Simulation summary

Pt$_3$NiTa$_8$ (No. 89) by PET-OMat-S (machine-learned potential) → modulus of rigidity (Hill average) 91.91 GPa, VRH Young's modulus 242.5 GPa, ω$_{max}$(Γ) of the simulation cell 290.5 cm-1, excess enthalpy over a mechanical mixture of I4/mcm Ta$_2$Ni and I4/mcm Ta$_2$Pt 0.603 meV atom⁻¹, Poisson's ratio (Voigt–Reuss–Hill average) 0.319, longitudinal sound velocity v$_l$ (polycrystalline) 4.542 km s⁻¹
NiPtSi$_2$ (No. 11) by SevenNet-0 (machine-learned potential) → modulus of rigidity (Hill average) 39.72 GPa, VRH Young's modulus 110.4 GPa, Poisson's ratio (Voigt–Reuss–Hill average) 0.389, longitudinal sound velocity v$_l$ (polycrystalline) 4.857 km s⁻¹, aggregate shear-wave velocity V$_S$ 2.068 km s⁻¹, Debye temperature (elastic) 289.8 K
Sc2Sb2SeS5 (Pm) by PET-OMat-S+D3(BJ) (machine-learned potential) → modulus of rigidity (Hill average) 18.50 GPa, VRH Young's modulus 47.84 GPa, ω$_{max}$(Γ) of the simulation cell 315.4 cm-1, excess enthalpy over a mechanical mixture of P21/m ScSbSe$_3$ and P21/m ScSbS$_3$ 0.243 meV atom⁻¹, Poisson's ratio (Voigt–Reuss–Hill average) 0.292
Hf$_3$Ca$_2$O$_8$ (No. 12) by PBEsol → modulus of rigidity (Hill average) 54.89 GPa, VRH Young's modulus 143.4 GPa, Poisson's ratio (Voigt–Reuss–Hill average) 0.306, longitudinal sound velocity v$_l$ (polycrystalline) 5.360 km s⁻¹, aggregate shear-wave velocity V$_S$ 2.835 km s⁻¹
ZrMgK$_2$SeS$_3$ (No. 6) by PBEsol → modulus of rigidity (Hill average) 28.14 GPa, VRH Young's modulus 70.46 GPa, ω$_{max}$(Γ) of the simulation cell 314.2 cm-1, excess enthalpy over a mechanical mixture of P2/m K$_2$MgZrS$_4$ and P2/m K$_2$MgZrSe$_4$ 1.385 meV atom⁻¹, Poisson's ratio (Voigt–Reuss–Hill average) 0.252, longitudinal sound velocity v$_l$ (polycrystalline) 5.080 km s⁻¹
CuCoHf$_2$Ge$_2$ (No. 156) by PET-OMat-S (machine-learned potential) → modulus of rigidity (Hill average) 77.97 GPa, VRH Young's modulus 197.3 GPa, elastic constant C$_{11}$ 252.4 GPa, elastic constant C$_{12}$ 107.6 GPa, elastic constant C$_{13}$ 89.41 GPa, elastic constant C$_{33}$ 196.3 GPa
ordered Ba$_{1.5}$Ca$_{0.5}$ZnNSb (No. 6) by MACE-MPA-0 (machine-learned potential) → modulus of rigidity (Hill average) 14.85 GPa, VRH Young's modulus 39.46 GPa, ω$_{max}$(Γ) of the simulation cell 531.1 cm-1, excess enthalpy over a mechanical mixture of P21/m Ca$_2$ZnNSb and P21/m Ba$_2$ZnNSb 19.04 meV atom⁻¹, Poisson's ratio (Voigt–Reuss–Hill average) 0.329, longitudinal sound velocity v$_l$ (polycrystalline) 3.347 km s⁻¹
In3GaTeSe3 (Pm) by MACE-MPA-0+D3(BJ) (machine-learned potential) → modulus of rigidity (Hill average) 13.95 GPa, VRH Young's modulus 35.53 GPa, ω$_{max}$(Γ) of the simulation cell 246.1 cm-1, excess enthalpy over a mechanical mixture of R3m In$_3$GaSe$_4$ and R3m In$_3$GaTe$_4$ 12.95 meV atom⁻¹, Poisson's ratio (Voigt–Reuss–Hill average) 0.274
BiAuCaSe$_3$ (No. 11) by PET-OMAD-S (machine-learned potential) → modulus of rigidity (Hill average) 18.96 GPa, VRH Young's modulus 49.95 GPa, Poisson's ratio (Voigt–Reuss–Hill average) 0.317, longitudinal sound velocity v$_l$ (polycrystalline) 3.035 km s⁻¹, aggregate shear-wave velocity V$_S$ 1.571 km s⁻¹, Debye temperature (elastic) 180.0 K
HgCd$_2$Se$_2$Te (No. 8) by PET-OMat-S (machine-learned potential) → modulus of rigidity (Hill average) 13.58 GPa, VRH Young's modulus 36.53 GPa, Poisson's ratio (Voigt–Reuss–Hill average) 0.345, longitudinal sound velocity v$_l$ (polycrystalline) 3.070 km s⁻¹, aggregate shear-wave velocity V$_S$ 1.492 km s⁻¹, Debye temperature (elastic) 156.8 K
Al$_3$NiCo$_4$ (No. 160) by PET-OMat-S (machine-learned potential) → modulus of rigidity (Hill average) 70.48 GPa, VRH Young's modulus 181.9 GPa, elastic constant C$_{11}$ 233.0 GPa, elastic constant C$_{12}$ 109.6 GPa, elastic constant C$_{13}$ 76.83 GPa, elastic constant C$_{33}$ 310.6 GPa
MoWGa4Sb2O16 (Immm) by MACE-MPA-0 (machine-learned potential) → modulus of rigidity (Hill average) 93.28 GPa, VRH Young's modulus 239.6 GPa, ω$_{max}$(Γ) of the simulation cell 746.0 cm-1, excess enthalpy over a mechanical mixture of Cmmm MoGa$_2$SbO$_8$ and Cmmm WGa$_2$SbO$_8$ -2.792 meV atom⁻¹, Poisson's ratio (Voigt–Reuss–Hill average) 0.284, longitudinal sound velocity v$_l$ (polycrystalline) 6.897 km s⁻¹